At the ωB97M-V//r2SCAN+rVV10 level, the reaction O-H* + HfCp2Me2 → O-Hf(C5H5)2Me* + CH4 (HfCp2Me2 = bis(cyclopentadienyl)dimethylhafnium) at a full inhibitor layer of bis(dimethylamino)dimethylsilane (bound by SiMe2(NMe2)2 + H* → SiC4H12N* + C2H7N; 2.1 per nm²), less one molecule per cell, on non-crystalline SiO2 with 4.1 surface OH groups per square nanometer (1.45 nm² supercell) (remark: not checked against measurements; one patch of a glass that a learned potential made; the reference layer relaxed to a lower form; the slab has a lower form) shows a transition-state energy (relative to the separated reactants) of -0.09 eV, an activation barrier (from the adsorbed state) of 0.87 eV, a shift of the transition-state energy by the inhibitor (inhibited less uninhibited surface, each at its best site) of 0.57 eV, a reaction energy (from the separated reactants to the adsorbed products) of -2.36 eV and a reaction energy (from the separated reactants to the separated products) of -2.24 eV.